DFT results

WP (P-6m2), on the lattice of NbP / PW91 (remark: without LO-TO splitting) / highest-frequency Γ mode without LO–TO splitting: 339 1/cm
Ba2 O6 Sn1 Zr1 (Fm-3m) / DFT-LDA (remark: without LO-TO splitting) / highest-frequency Γ mode without LO–TO splitting: 786 1/cm